formula  space group  system  functional  remark  result
interstitial H in amorphous In-Ga oxide (In:Ga = 2:1)  -  180-atom sample no. 2  hybrid DFT (HSE06)  a learned potential made the glass; the activation energy is too high, to judge by measurements  activation energy for long-range migration out of the deepest trap site, charge +1 1.22 eV
Ir(111) slab with a p(2×2) array of O adatoms in threefold fcc positions (¼ monolayer)  -  F atom (bonded to W; one of 4 alike) of intact adsorbed WF6, at a coverage of 0.98/nm²  r2SCAN ΔSCF on r2SCAN+rVV10 geometries  not checked against measurements; partly dissociated, with a bond stretched by over 18%; a bond of the surface opens  chemical shift of the fluorine 1s binding energy relative to fluorine bonded to tungsten in WF6 vapour, corrected by adding the work function of the adsorbate-free surface -4.29 eV; initial-state contribution to the F 1s core-level shift relative to F bonded to W in gas-phase WF6, with the work function of the adsorbate-free surface added -2.25 eV; electronic relaxation part of the work-function-corrected fluorine 1s XPS shift vs. F attached to W in WF6 vapour (Φ of the adsorbate-free surface added) -2.04 eV
α-quartz SiO2(0001) with 9.7 geminal silanols per nm²  -  etch step (*O)SiF3 + Cl2(g) → *OCl + SiClF3(g) (Cl2 breaking the last Si-O back bond; once the site has reacted with 1 HF), 1.44 nm² cell  RPBE//r2SCAN+rVV10  r2SCAN+rVV10 missed its lab check on barriers; a lower path may exist  activation energy E_a with respect to the adsorbed reactant state 3.28 eV; transition state energy E_TS referenced to the free reactants 3.39 eV; backward activation energy E_a,b (adsorbed products as reference) 2.25 eV; overall reaction barrier, taken as the greatest climb from any state to a later one on the energy profile including desorption 3.39 eV
HfO2:Sn (Pca2₁, Sn on 3.12% of cation sites)  -  unstressed, a single quasi-random Hf31SnO64 supercell, uniform P reversal in which polar and spacer layers trade places  DFT-LDA  the same calculation in r2SCAN+rVV10 missed its lab check; real films switch at far lower fields  forward-switching intrinsic E_c, from the steepest gradient of the energy–polarization path 20.8 MV/cm; homogeneous-switching coercive field from the path's steepest slope, backward 20.8 MV/cm
HfO2 glass  -  reaction Hf-O + NH3 → Hf-NH2 + H-O of one molecule with one Hf-O bond, attack at Hf 7-fold coordinated by O, leaving O 2-fold coordinated by Hf with a 113° bond angle, one 1.92 Å bond chosen for low TS and product energies  rev-vdW-DF2 on r2SCAN+rVV10 geometries  barely checked against measurements; a learned potential made the glass; other bonds change too; probably about 0.2 eV too low, to judge by coupled cluster on molecules; the search is unsure in glasses with a metal; includes the molecule's move from another atom, where it may react more easily; the attacked bond doesn't fully break  activation energy relative to the molecule's lowest-energy state next to the bond 0.72 eV
interstitially incorporated Co in amorphous Al2O3  -  charge q = +1, E_F − E_VBM = E_g/2, mean of the per-cell minimum-energy sites  PBEsol on r2SCAN geometries  not checked against measurements; a learned potential made the glass  E_sol vs. bulk Co 2.19 eV; solution energy referenced to the isolated Co atom -3.63 eV
dissociation of adsorbed SiCl2F into adsorbed SiClF and an adsorbed Cl atom on Si-terminated IrSi(011) (axes b < a < c)  -  -  RPBE//rev-vdW-DF2  -  barrier height from the adsorbed reactant to the transition state 0.04 eV
Si  -  aluminum–aluminum complex (Al_Si–Al_Si), charge -1, spin 1/2, about D3d symmetry, nucleus: Si with 4 Si at 2.35 to 2.36 Å, 5.86 Å from the atom with the most spin, mean of 6 alike  DD-PBE0 on HSE06 geometries  the isotropic part lacks core polarization  isotropic part of the ²⁹Si hyperfine tensor -6.82 MHz; ²⁹Si dipolar hyperfine coupling T (A∥ = a_iso + 2T) -1.50 MHz
an isolated pair of neutral C and Sc atoms  -  lowest electronic state found, relative to the separate atoms  scalar-relativistic ωB97M-V  not checked against measurements  pair potential V(r) at r = 0.8 Å 61.50 eV; pair potential V(r) at r = 0.9 Å 34.26 eV; pair potential V(r) at r = 1 Å 18.68 eV; pair potential V(r) at r = 1.1 Å 9.747 eV; pair potential V(r) at r = 1.2 Å 4.561 eV; pair potential V(r) at r = 1.3 Å 1.415 eV
zincblende AlP  F-43m  silicon in an interstitial position  hybrid DFT (HSE06)  a lower state may be missing; a charge may not be stable; this method missed its lab check on levels  emission FWHM at 300 K for hole capture in charge state +1 0.46 eV
F-transfer step from adsorbed MoF5 to the Mo(321) surface, MoF5* → MoF4* + F*  -  -  harmonic transition-state theory on r2SCAN+rVV10//rev-vdW-DF2  the same calculation in rev-vdW-DF2 missed its lab check on barriers; it probably has a faster way to split  decadic logarithm of the forward rate coefficient in s⁻¹ at 200 °C 12.5; decadic logarithm of the forward rate coefficient in s⁻¹ at 300 °C 12.5; decadic logarithm of the forward rate coefficient in s⁻¹ at 400 °C 12.5; log₁₀(k_−1/s⁻¹), reverse step, per site with θ = 1 for each reacting adsorbate, T = 300 °C -1.4; log10 of the reactive sticking coefficient at 300 °C 0.0
amorphous InGaZnO4 of low density (5.53 g/cm³)  -  O atom (bonded to 4 In; 3.01 Å from the defect) at interstitial H (charge +1; as a hydroxyl; nearest metals Zn at 2.5 Å, In at 2.6 Å, In at 2.6 Å, In at 2.7 Å and Ga at 2.9 Å)  DFT (r2SCAN)  such values missed their lab check; a learned potential made the glass  ¹⁷O C_Q 2.17 MHz; electric field gradient asymmetry parameter 0.57
gas-phase reaction CH3CH(OH)CH2NCH2 → CH2CHCH2NCH2 + H2O  -  -  r2SCAN-D4//PBE0-D3(BJ)  not checked against measurements  reaction enthalpy at 298 K 75.7 kJ/mol
the gas-phase abstraction Ru(EtCp)(dmpd) + CH3 → Ru(CH3C(CH2)CHC(CH2)CH2)(EtCp) + CH4  -  dmpd: 2,4-dimethylpentadienyl  r2SCAN-D4//ωB97X-D3(BJ)  the same calculation in ωB97M-V missed its lab check on transition metals' reaction enthalpies  enthalpy of reaction at 298 K -40.0 kJ/mol
electron ionization of gaseous CF3CH2I with neutral loss of CF3 to leave CH2I⁺ and 2 free electrons  -  parent molecule: 1,1,1-trifluoro-2-iodoethane  PBE0-D3(BJ)//ωB97X-D3(BJ)  -  thermochemical threshold E_th(0 K) 12.39 eV
gas-phase reaction HiPr-amd → CH3CH(CH3)NC(CH3)NC(CH3)CH3 + H2  -  HiPr-amd: N,N'-diisopropylacetamidine  r2SCAN+rVV10//PBE0-D3(BJ)  not checked against measurements  reaction enthalpy at 298 K 99.6 kJ/mol